DFT results

- Cs2Mg2Br3I3 in P-6m2, no. 187: DFT-PBEsol cell parameter a 7.938 Å, unit cell dimension c 6.723 Å, density 4.231 g/cm3, average nearest-neighbor distance ⟨dNN⟩ 2.995 Å, mean separation ⟨d⟩ between cesium and its 12 closest neighbors 4.042 Å
- (11-20) CuZn surface in R-3m, no. 166, 5.3 Å film: DFT-PBE WF 4.3 eV
- (010) TiNbSi4 surface in Amm2, no. 38, 7.0 Å film: DFT-PBEsol surface energy per unit area 2.1 J m-2
- copper(II) ferrite in Fd-3m, no. 227: DFT-PBEsol DOS near EF (about ±0.4 eV) 0.802 states/eV per atom, near-EF spin polarization -86.74 %, max. atomic spin moment ms 1.326 μ_B
- NbSSe in R3m, no. 160, two-dimensional (2D) nanosheet, 1 layer: PBE+D3(BJ) ΔEf -0.9 eV/atom
- W2Mo2S5Se3 in Cm, no. 8, chromium substitutional on molybdenum (next to 5 S and 1 Se), 1 in 4: DFT-PBE (remark: doubtful: it includes the strain energy of another functional's geometry) ΔE_sub 0.9 eV
- PdPtSn8 in C222, (100) surface, 6.4 Å film: DFT-PBE WF 4.0 eV
- In2NCl in Pmn2_1, no. 31, two-dimensional (2D) nanosheet, 1 layer: DFT (LDA) electron affinity (EA) 4.9 eV